r²SCAN predicts that monoclinic HfK2F4BrCl in Cm, no. 8 has a mean nearest-neighbour distance of Br of 2.685 Å.

r²SCAN gives CaTlInBr4 in Cm a mean nearest-neighbour distance of Br of 2.891 Å.

r2SCAN+rVV10 predicts that WTlOI2Br2 in C2/m has a mean nearest-neighbour distance of Br of 2.518 Å and a mean nearest-neighbour distance of I of 2.720 Å.

GGA-PBEsol predicts that Tl2In2Br5Cl in P1 has a mean nearest-neighbour distance of Br of 2.696 Å.

r2SCAN+rVV10 gives AuTlI2Br2 in C2/c a mean nearest-neighbour distance of Br of 2.486 Å and a mean nearest-neighbour distance of I of 2.622 Å.